rev-vdW-DF2 predicts that the band of the twist of NH2 bonded to two Ru (2 modes per cell) at the reacting site after the step N2H4 → NH2* + NH2* (N2H4 dissociates at its N-N bond) on pristine Ru(0001) slab (in-plane cell area of 1.0 nm²) (remark: such values missed their lab check in r2SCAN+rVV10; the product may have lower forms) has an ω_harm (intensity-weighted mean) of 612 cm⁻¹. GGA-PBEsol predicts that the band of the skeletal bend at CH bonded to two C (the 3rd highest in wavenumber of 3 such; one mode per cell) at the reacting site after the step N-H* + SiPh(OMe)3 → N-SiPh(OMe)2* + MeOH on β-Si3N4(0001) surface terminated with 6.0 NH2 and 6.0 NH per nm² (in-plane cell area of 1.5 nm²) (remark: such values missed their lab check in r2SCAN+rVV10; the product may have lower forms; less sure, as it couples to atoms that were held) has a harmonic vibrational wavenumber ν̃ of 384 cm⁻¹. r²SCAN+rVV10 gives the band of the bend of OH bonded to Si (mixed with the motion of the slab's own bonds; the lower in wavenumber of 2 such; one mode per cell) at the reacting site before the step O-H* + SiH2I2 → O-SiH2I* + HI on amorphous SiO2 with 4.1 OH per nm² (1.5 nm² cell) (remark: such values missed their lab check in r2SCAN+rVV10; one small patch, and a learned potential made the glass; less sure, as it couples to atoms that were held) a harmonic vibrational wavenumber ν̃ of 830 cm⁻¹. HSE06 at r²SCAN's lattice predicts that the (O_N–B_Si) defect complex in sinoite (Si2N2O) (charge 0, C1 symmetry, local vibrational mode: the highest of 2, mainly a stretch of O-B) (remark: its lab check passed, but had no case like this; may lie within the host's longitudinal optical band) has an ω_harm of 1259 cm⁻¹. r²SCAN+rVV10 gives a gain peak (mostly the symmetric C-H stretch of CH3 bonded to Ga) in the infrared difference spectrum (after less before, reacting groups only, field normal to the surface, 20 cm-1 line width) of the step O-GaMe2* + H2O → O-GaMe(OH)* + CH4 (earlier: GaMe3 binds at O-H and loses Me as CH4) on a-InGaZnO4 surface at a coverage of 6.9 OH/nm² (in-plane cell area of 1.2 nm²) (remark: such values missed their lab check in r2SCAN+rVV10; one small patch, and a learned potential made the glass; the product may have lower forms) a harmonic vibrational wavenumber ν̃ of 3035 cm⁻¹. r²SCAN gives N on O's site next to N on O's site in alpha-Al2O3 (space group R-3c) (charge +1, C1 symmetry, local vibrational mode: the only one, mainly a stretch of N-N) (remark: its lab check passed, but had no case like this) an ω_harm of 966 cm⁻¹ and a vibrational frequency in the harmonic approximation with both defect N atoms labeled as ¹⁵N rather than ¹⁴N of 935 cm⁻¹. GGA-PBEsol predicts that the band of the rock of CH3 bonded to N (the highest in wavenumber of 3 such; one mode per cell) at the reacting site after the step SiMe3(NMe2) → SiMe3* + NMe2* on bare Ag(111) (1.2 nm² cell) (remark: such values missed their lab check in r2SCAN+rVV10; the product may have lower forms) has a harmonic vibrational wavenumber ν̃ of 1153 cm⁻¹. RPBE at r²SCAN's lattice predicts that C on O's site next to La on Hf's site in monoclinic HfO2 (space group P21/c) (charge -1, at a 4-fold site of O, C1 symmetry, local vibrational mode: the only one, an asymmetric Hf-C-Hf stretch) (remark: its lab check passed, but had no case like this) has an ω_harm of 878 cm⁻¹. r²SCAN+rVV10 predicts that a loss peak (mostly the rock of CH3 bonded to O) in the infrared difference spectrum (after less before, reacting groups only, field normal to the surface, 20 cm-1 line width) of the step OMe* + H* → MeOH (earlier: MeOH dissociates at a bond to H) on pristine Ir(111) slab (in-plane cell area of 1.0 nm²) (remark: such values missed their lab check in r2SCAN+rVV10; the product may have lower forms) has a harmonic vibrational wavenumber ν̃ of 1136 cm⁻¹. r²SCAN+rVV10 predicts that the band of the bend of CH bonded to two C and W (mixed with the C-C stretch of CH bonded to two C and W; bend of CH bonded to two C and two W; the 3rd highest in wavenumber of 7 such; one mode per cell) at the reacting site after the step aniline → NHPh* + H* (aniline dissociates at a bond to H) on bare W(110) (1.1 nm² cell) (remark: such values missed their lab check in r2SCAN+rVV10; the product may have lower forms) has a harmonic vibrational wavenumber ν̃ of 1076 cm⁻¹ and a harmonic frequency of the deuterated isotopologue (D replacing H) of 797 cm⁻¹. r²SCAN gives the (Si_Zr–Ca_Zr) defect complex in baddeleyite (ZrO2) (charge -2, C1 symmetry, local vibrational mode: the highest of 3, mainly a stretch of O-Si) (remark: its lab check passed, but had no case like this) an ω_harm of 977 cm⁻¹, an ω_harm (defect ²⁸Si → ³⁰Si) of 971 cm⁻¹ and a harmonic wavenumber after ¹⁶O → ¹⁸O isotopic substitution of one oxygen atom 1.62 Å from the defect's silicon of 937 cm⁻¹. GGA-PBEsol gives the band of the symmetric N-C stretch of CH3 bonded to N (the lower in wavenumber of 2 such; one mode per cell) at the reacting site after the step Hf(NMe2)4 → Hf(NMe2)3* + NMe2* on p(2×2) asymmetric-dimer phase of bare Ge(100) (in-plane cell area of 1.3 nm²) (remark: another conformer than in r2SCAN+rVV10; the product may have lower forms) a harmonic vibrational wavenumber ν̃ of 902 cm⁻¹.